Simulation summary

BaNbO3(100) (Pm-3m) on a trinickel phosphide (110) (I-4) substrate; r2SCAN+rVV10; work of separation (WoS): 1.89 J/m²; minimum interfacial distance: 1.98 Å; work function of BaNbO3 minus that of Ni3P: -2.56 eV
P-3m1 HfS2(0001) on F-43m AlP(110); r2SCAN+rVV10; work of separation (WoS): 0.220 J/m²; minimum interfacial distance: 3.30 Å; interface dipole: 0.0533 eV
ZnGaAlTiN4 in Pc, no. 7; DD-RSH-CAM with spin-orbit coupling; computed E_g^dir − E_g (DD-RSH-CAM): 0.36 eV
film of silicon(110) (Fd-3m) on copper gallium sulfide (110) (I-42d); r2SCAN+rVV10 with HSE06 band edges; VBO (Si relative to CuGaS2): 0.891 eV; CBO (Si relative to CuGaS2): -0.177 eV
I41/a SrMoO4(001) on P-43m Cu3VSe4(100); r2SCAN+rVV10; work of separation (WoS): 0.476 J/m²; minimum interfacial distance: 2.00 Å; interface dipole: -0.148 eV
Pd3Sn(111) (Pm-3m)/Ho2O2Se(0001) (P-3m1); r2SCAN+rVV10 with HSE06 band edges (remark: this method failed a lab check: a barrier's change between two metals on one substrate; 4f levels left out); electron Schottky barrier: 1.74 eV; hole Schottky barrier: 1.22 eV
film of calcium oxide (100) (Fm-3m) on lithium fluoride (100) (Fm-3m); r2SCAN+rVV10 with HSE06 band edges; VBO (CaO relative to LiF): 3.18 eV; CBO (CaO relative to LiF): -3.36 eV
manganese iron boride Mn4Fe3B4 in P-4m2, no. 115; DFT-r2SCAN; volume per atom: 9.3 Å3/atom
film of calcium sulfide (100) (Fm-3m) on silver tetrafluoroaurate (100) (I4/mcm); r2SCAN+rVV10 with HSE06 band edges; VBO (CaS relative to AgAuF4): 1.39 eV; CBO (CaS relative to AgAuF4): 2.48 eV
K2MgH4(001) (I4/mmm) on a carbon(100) (Fd-3m) substrate; r2SCAN+rVV10; minimum interfacial distance: 1.11 Å
zinc fluoride (100) (P4_2/mnm) on a Bi2MoO6(100) (Pca2_1) substrate; r2SCAN+rVV10; work of separation (WoS): 1.26 J/m²; minimum interfacial distance: 1.92 Å; interface dipole: 0.489 eV
strontium lead titanium oxide Sr2PbTiO6 in P2_1/c, no. 14; DFT-r2SCAN; ΔH_f: -2.66 eV/atom
film of strontium oxide (100) (Fm-3m) on alumina(100) (C2/m); r2SCAN+rVV10 with HSE06 band edges; VBO (SrO relative to Al2O3): 1.10 eV; CBO (SrO relative to Al2O3): -0.762 eV
vanadium boride V3B in Cmcm, no. 63; DFT-r2SCAN; ρ_calc: 6.09 g/cm^3; ΔE vs. competing phases: 47 meV/atom; E_coh: 5.50 eV/atom; total density of states (TDOS) at E_F: 0.89 per eV per atom
Pd3S(001) (Cmcm) on a barium zirconate (110) (Pm-3m) substrate; r2SCAN+rVV10; minimum interfacial distance: 2.17 Å; interface dipole: 0.770 eV
cadmium telluride (110) (F-43m) on a barium aluminate (0001) (P6_322) substrate; r2SCAN+rVV10; work of separation (WoS): 0.574 J/m²; minimum interfacial distance: 2.34 Å; interface dipole: 0.671 eV